DFT results

r2SCAN+rVV10 gives AsCuGeTe (space group I2_12_12_1, orthorhombic) (temperature: 300) a four-phonon scattering rate of heat-carrying phonons normalized to their total rate at 300 K (Boltzmann equation, r2SCAN functional) of 10.0 % and a thermal-conductivity-weighted median phonon mean free path at 300 K from r2SCAN BTE calculations of 111.2 nm.
r2SCAN predicts that ScIn3S6 (space group I41/amd) (temperature: 300) has a four-phonon scattering rate of heat-carrying phonons normalized to their total rate at 300 K (Boltzmann equation, r2SCAN functional) of 7.5 % and a thermal-conductivity-weighted median phonon mean free path at 300 K from r2SCAN BTE calculations of 71.8 nm.
r2SCAN predicts that Cr2MgSe4 (space group C2/m, monoclinic) (temperature: 300) has a four-phonon scattering rate of heat-carrying phonons normalized to their total rate at 300 K (Boltzmann equation, r2SCAN functional) of 4.8 % and a thermal-conductivity-weighted median phonon mean free path at 300 K from r2SCAN BTE calculations of 26.5 nm.
r2SCAN+rVV10 predicts that Gd2I2Sn (space group R-3m, rhombohedral) (temperature: 300) has a four-phonon scattering rate of heat-carrying phonons normalized to their total rate at 300 K (Boltzmann equation, r2SCAN functional) of 12.0 % and a thermal-conductivity-weighted median phonon mean free path at 300 K from r2SCAN BTE calculations of 32.1 nm.
r2SCAN gives PtAlO4 (space group Cmmm) (temperature: 300) a four-phonon scattering rate of heat-carrying phonons normalized to their total rate at 300 K (Boltzmann equation, r2SCAN functional) of 3.0 %, a thermal-conductivity-weighted median phonon mean free path at 300 K from r2SCAN BTE calculations of 108.7 nm and a r2SCAN gain in phonon thermal conductivity at 300 K with all elements monoisotopic of 1.39 %.
r2SCAN+rVV10 predicts that InS3Si (space group R-3, rhombohedral) (temperature: 300) has a four-phonon scattering rate of heat-carrying phonons normalized to their total rate at 300 K (Boltzmann equation, r2SCAN functional) of 6.3 % and a thermal-conductivity-weighted median phonon mean free path at 300 K from r2SCAN BTE calculations of 78.2 nm.
r2SCAN gives LaGeH (space group Pnma) (temperature: 300) a four-phonon scattering rate of heat-carrying phonons normalized to their total rate at 300 K (Boltzmann equation, r2SCAN functional) of 6.8 % and a thermal-conductivity-weighted median phonon mean free path at 300 K from r2SCAN BTE calculations of 33.3 nm.
r2SCAN+rVV10 gives Ge2Te3 (space group C2/c) (temperature: 300) a four-phonon scattering rate of heat-carrying phonons normalized to their total rate at 300 K (Boltzmann equation, r2SCAN functional) of 17.3 % and a thermal-conductivity-weighted median phonon mean free path at 300 K from r2SCAN BTE calculations of 22.4 nm.
r2SCAN gives AuOSc3 (space group Imma, orthorhombic) (temperature: 300) a four-phonon scattering rate of heat-carrying phonons normalized to their total rate at 300 K (Boltzmann equation, r2SCAN functional) of 7.5 % and a thermal-conductivity-weighted median phonon mean free path at 300 K from r2SCAN BTE calculations of 23.3 nm.
r2SCAN gives Mg2O3Zn (space group Immm, orthorhombic) (temperature: 300) a four-phonon scattering rate of heat-carrying phonons normalized to their total rate at 300 K (Boltzmann equation, r2SCAN functional) of 10.5 % and a thermal-conductivity-weighted median phonon mean free path at 300 K from r2SCAN BTE calculations of 155.8 nm.
r2SCAN predicts that Ti2GaC MAX phase (space group P63/mmc) (temperature: 300) has a four-phonon scattering rate of heat-carrying phonons normalized to their total rate at 300 K (Boltzmann equation, r2SCAN functional) of 8.1 % and a thermal-conductivity-weighted median phonon mean free path at 300 K from r2SCAN BTE calculations of 48.3 nm.
r2SCAN predicts that Sn5Te6 (space group C2/m, monoclinic) (temperature: 300) has a four-phonon scattering rate of heat-carrying phonons normalized to their total rate at 300 K (Boltzmann equation, r2SCAN functional) of 13.6 % and a thermal-conductivity-weighted median phonon mean free path at 300 K from r2SCAN BTE calculations of 9.9 nm.